First-principles data

Within PBEsol+DMFT, MnGe2 (I4/mcm, no. 140) is found to have a highest long-lived on-site d-electron moment in the paramagnetic (PM) phase of 1.173 Bohr magnetons and a maximum instantaneous local moment of a d shell of 2.202 Bohr magnetons.
NdTe2 (P4/nmm, no. 129) was studied in PBEsol+SOC, where its largest on-site spin moment equals 3.022 Bohr magnetons and its maximum magnitude of the site-projected orbital moment equals 2.008 Bohr magnetons.